[r²SCAN] thallium bismuth sulfide in No. 166, pressurized to 0.5 GPa: relative volume variation = -1.052 %
[r²SCAN] SrB2PtO6 in No. 148, pressurized to 2 GPa: relative volume variation = -1.570 %
[r²SCAN] RhMo2Nb2Ta in No. 107, pressurized to 16 GPa: relative volume variation = -5.964 %
[r²SCAN] scandium monotelluride in No. 194, pressurized to 3 GPa: relative volume variation = -3.972 %
[r²SCAN] phi-In2Ag in No. 140, pressurized to 1 GPa: relative volume variation = -1.559 %
[GGA-PBEsol] barium zincate in No. 166, pressurized to 1 GPa: relative volume variation = -1.872 %
[r²SCAN+D3(BJ)] PtSnTiS6 in No. 146, pressurized to 2 GPa: relative volume variation = -5.330 %
[r²SCAN] TaWMo2N4 in P-3m1, at 12 GPa: relative volume variation = -2.971 %
[r²SCAN] alpha-rhombohedral boron, pressurized to 10 GPa: relative volume variation = -4.202 %
[r²SCAN] Ga5P2As2Sb in No. 160, pressurized to 6 GPa: relative volume variation = -6.860 %
[GGA-PBEsol] KSmSe2 in R-3m, at 1 GPa: relative volume variation = -2.768 %
[r²SCAN] HgMgTe2 in No. 156, pressurized to 2 GPa: relative volume variation = -4.544 %
[HSE06] In3AgAs2S2 in No. 115, pressurized to 4.5 GPa: relative volume variation = -6.573 %
[r²SCAN] SnLiRbCl6 in No. 149, pressurized to 1 GPa: relative volume variation = -5.776 %
[r²SCAN+D3(BJ)] 3R-tungsten disulfide in No. 160, pressurized to 1 GPa: relative volume variation = -2.023 %
[r²SCAN] Ge4SSeTe2 in No. 160, pressurized to 4.5 GPa: relative volume variation = -10.16 %